Simulation summary

4H-SiC (P6_3mc), (Mg_Si + Si_C) complex, 4H polytype, charge -1, spin 1/2, on the quasi-cubic site of C and the quasi-cubic site of Si, about C3v symmetry, nucleus: C with 3 Si at 1.81 to 1.84 Å and 1 Mg at 2.03 Å, 3.17 Å from the atom with the most spin, mean of 3 alike
functional: r2SCAN on HSE06 geometries
Voronoi spin population of the atom: 0.065 electrons

NbC (Fm-3m), Y migration by the vacancy mechanism, on Nb's site, paired with a vacancy of Nb
functional: optB86b-vdW on r2SCAN geometries
remark: not checked against measurements
solute–vacancy binding energy (positive = attractive): -0.06 eV

Ni5Al3 (Cmmm), randomly placed Al vacancies, 6.2 per 100 lattice sites, or 17% of the Al sites, begun with parallel moments
functional: DFT-PBEsol
mean absolute local magnetic moment: 0.00 μ_B
largest local magnetic moment magnitude: 0.03 μ_B

aqueous binding of HPO4²⁻ to [Ba(H2O)9]²⁺ yielding [Ba(HPO4)(H2O)7] + 2 H2O, ligand, in any protonation state: phosphate
functional: LC-ωPBE-D3(BJ)/SMD//B3LYP-D4 with no outer waters
remark: the same calculation in ωB97M-V/SMD missed its lab check; the method's mean absolute error on like measurements is 10.4 log units
log K for binding at 25 °C: 8.6

non-crystalline Ga-Zn oxide of metal composition Ga:Zn = 2:1, O atom (bonded to 3 Ga; 3.05 Å from the defect) at an O vacancy holding two H (charge 0; as two H on metals; the missing O was bonded to 2 Ga and 1 Zn; nearest metals Ga at 2.0 Å, Zn at 2.0 Å, Ga at 2.3 Å, Ga at 3.2 Å and Ga at 3.2 Å)
functional: DFT-r2SCAN
remark: not checked against measurements; a learned potential made the glass; with the core hole its sign may differ
O 1s binding energy shift in the initial-state approximation, relative to the O mean in the pristine film: 0.10 eV
O 1s binding energy shift without final-state effects, relative to the same atom in the absence of the defect: 0.12 eV

PtSSe/SnS2 van der Waals bilayer in AbC CbA stacking, upper PtSSe layer with S facing SnS2, Se facing vacuum and Pt in between, site letters run upward, cations lowercase and anions uppercase, layers constrained to equal in-plane lattice constants
functional: DFT (LDA)
remark: not checked against measurements
energy difference relative to the AbC AcB stacking configuration: 79.30 meV per unit cell
van der Waals gap (distance between facing atomic planes): 3.528 Å
ΔV (top vacuum − bottom vacuum): 624.3 mV

(101) surface of α-cristobalite SiO2 with a single-silanol density of 4.9 nm⁻², etch step (*O)SiF3 + FNO(g) → *ONO + SiF4(g) (FNO breaking the last Si-O back bond; once the site has reacted with 2 HF), computational cell spanning 1.63 nm² in the surface plane
functional: rev-vdW-DF2//r2SCAN+rVV10
remark: r2SCAN+rVV10 missed its lab check on barriers; a lower path may exist; the saddle may be that of another motion
forward barrier from the adsorbed state: 0.63 eV
ΔETS vs. isolated reactants: 0.13 eV
ΔE‡_rev (adsorbed products → TS): 0.34 eV

polar orthorhombic HfO2 (Pca2_1), (Si_Hf + O_i) complex, charge 0, C1 symmetry, atom: the defect's O, with 1 O, 1 Si and 1 Hf as neighbours
functional: DFT-r2SCAN
remark: the structure may be metastable in r2SCAN
Einstein frequency along the stiffest axis (all other atoms fixed): 807 cm-1
second-highest vibrational wavenumber from the single-atom partial Hessian (all other atoms frozen): 548 cm-1
single-atom vibrational frequency in the softest direction with all other atoms frozen: 277 cm-1

Si dangling bond with three Si back-bonds in the near-interface region of Si(001) covered by HfSiO4, 0.5 Å into the Si from interface 2, the lower (001) face of Si against HfSiO4, total charge 0, reaction: Si-Cl + H2O → Si-OH + HCl
functional: DFT-HSE06
remark: one path at one site in one model; more than one step, with one saddle converged; not checked against measurements
ΔETS relative to a lone neutral passivated DB and H2O gas: 1.00 eV

clean NiAl(110) surface, ordered monolayer of the amine C8H19N (R-NH2 → RNH2*, R = octyl), areal density 4.33 nm⁻², 1-molecule supercell
functional: r2SCAN+rVV10 on rev-vdW-DF2 geometries
remark: this kind of calculation missed its lab check; such changes were mostly too negative
ΔΦ: -3.07 eV

an As vacancy near the interface of pseudomorphic Al0.25Ga0.75As on GaAs(001), 9.2 Å into the GaAs from interface 1, at a site bonded to 4 Ga
functional: DFT-HSE06
remark: one site in one model
integrated spin density in charge state -1: 0.00 μ_B
shortest Ga···Ga separation across the vacancy, charge state -1: 2.79 Å

bond scission in TiF4* yielding TiF3* + F* on Al-terminated Al3Ti(110) after adsorption of an additional 17.1 Al atoms nm⁻², 1.4 nm² of surface per periodic cell
functional: r2SCAN+rVV10//rev-vdW-DF2
remark: the same calculation in rev-vdW-DF2 missed its lab check on clean surfaces' barriers; a structure isn't fully relaxed; DFT didn't follow the whole path
ETS − EIS, with the adsorbed reactant as initial state: 0.12 eV
transition-state energy relative to the gas-phase reactant: -0.64 eV

bare rutile TiO2(110), ordered monolayer of the sulfonic acid C8H18O3S (R-SO3H → RSO3* + H*, R = octyl, H* on a surface anion), 2.61 molecules per nm², 1 per cell
functional: rev-vdW-DF2
remark: this kind of calculation missed its lab check; sensitive to the slab's thickness
height of the monolayer's topmost atom above that of the uncoated surface, excluding hydrogen atoms: 6.9 Å

monoclinic ZrO2 (P2_1/c), (Al_Zr + Ge_Zr) complex, charge 0, spin 1/2, about C1 symmetry, nucleus: Al with 6 O at 1.88 to 2.01 Å, part of the defect, 1.93 Å from the atom with the most spin
functional: PBEsol on HSE06 geometries
remark: a lower, rearranged state exists
e²qQ/h of ²⁷Al: 3.62 MHz
Voronoi spin population of the atom: -0.006 electrons

bare Ru(0001), C atom (bonded to 4 C; C-C 1.52 to 1.55 Å) of intact adsorbed 2,2,6,6-tetramethyl-3,5-heptanedione (enol), coverage 0.63 per nm²
functional: RPBE ΔSCF on r2SCAN+rVV10 geometries
remark: not checked against measurements
core-level C 1s binding-energy shift (relative to C bonded to 4 C in gaseous Hthd, 1.53, 1.53, 1.54 and 1.54 Å from its heavy neighbours, after adding the adsorbate-free surface's work function): -0.88 eV

initially bare Cu2O(111), after replacing 2.4 O per nm² by 2 Cl each, removal of one surface atom as CuCl(g), simulation cell with a 1.24 nm² cross-section parallel to the surface
functional: r2SCAN+rVV10
remark: not checked against measurements; a rebuilt layer, which a real surface needn't reach; an upper bound; its electronic state is in doubt
E_removal (easiest site found, any ligands from the surface): 3.15 eV